* CaIn2TeS3 in C2: HSE (remark: doubtful: the cell and its end members may not have kept one structure) energy of mixing from CaIn2Te4 and CaIn2S4 in the I422 structure 23.63 meV/atom